Simulation summary

When Sr2LaInTe4 (P2/m) is calculated with PBEsol+D3, the arithmetic mean of the Voigt and Reuss shear moduli is 22.12 GPa, the Young's modulus (Voigt–Reuss–Hill average) is 55.79 GPa, the ν_VRH is 0.261, the vL (polycrystal) is 3.493 km/s, the transverse acoustic velocity vT in polycrystalline form is 1.985 km/s and the Debye temperature from elastic constants is 201.4 K.